DFT results

Cs₂KAs (cesium potassium arsenide) in F-43m
functional: HSE06
calculated smallest valence-to-conduction band separation at the same k-point: 1.81 eV

SrSnS₃ (strontium tin sulfide) in Pnma
functional: HSE06
calculated band gap Eg: 1.61 eV

KTiO2F in P4/mmm
functional: HSE06
calculated smallest valence-to-conduction band separation at the same k-point: 3.23 eV

MnFeSiO4 in Cmc21
functional: HSE06
calculated band gap Eg: 2.07 eV

SrPbVI₆ (strontium lead vanadium iodide) in R3
functional: PBE
total magnetic moment per atom: 0.33 Bohr magnetons per atom

Zr₄Cd₂In intermetallic in Cmmm
functional: r2SCAN
total magnetic moment per atom: 0.00 Bohr magnetons per atom

WOBr₂ in Immm
functional: r2SCAN+U+rVV10
total magnetic moment per atom: 0.00 Bohr magnetons per atom

CdS2O7 in P212121
functional: r2SCAN
volume: 14.6 Å³ per atom

CrMoO4 in C2/m
functional: PBE
total magnetic moment per atom: 0.00 Bohr magnetons per atom

NiCo₂VS₄ (nickel cobalt vanadium sulfide) in P-42m
functional: r2SCAN
formation enthalpy: -0.67 eV per atom

SmZn in Pm-3m
functional: PBE
mass per unit volume: 7.45 g/cm³
energy relative to the most stable decomposition products: -31 meV/atom
electronic density of states at the Fermi level N(EF): 1.19 per eV per atom

mercury(II) orthoborate in P-1
functional: r2SCAN+rVV10
formation enthalpy: -1.36 eV per atom

hexagonal rubidium manganese trichloride in P6₃/mmc
functional: r2SCAN+U+rVV10
total magnetic moment per atom: 0.00 Bohr magnetons per atom

AuGaSe2 in Ibam, orbitals: Au Ga Se
functional: r2SCAN+rVV10
Se p-projected share of the highest occupied states of the isolated monolayer: 28 %
proportion of gold s states at the bottom of the conduction band of a free-standing single layer: 0.0 %
Au d-orbital contribution to the CBM of an isolated layer: 0.0 %
proportion of gallium s states at the bottom of the conduction band of a free-standing single layer: 33 %
monolayer CBM Ga(p) fraction: 0.0 %
proportion of selenium s states at the bottom of the conduction band of a free-standing single layer: 0.0 %

GaB₄O₆N in P6₃mc
functional: r2SCAN
formation enthalpy: -2.29 eV per atom

rutile molybdenum dioxide in P4₂/mnm
functional: PBEsol+DMFT at 600 K, paramagnetic
mass enhancement m*/m from DFT+DMFT: 1.3
DMFT electronic specific heat coefficient per formula unit: 3.7 mJ/(mol K²)
maximum DMFT instantaneous local moment √⟨m_z²⟩: 1.66 μB
largest screened local moment along one axis from paramagnetic DMFT: 0.2 μB
calculated paramagnetic-phase band gap from dynamical mean-field theory: 0.0 eV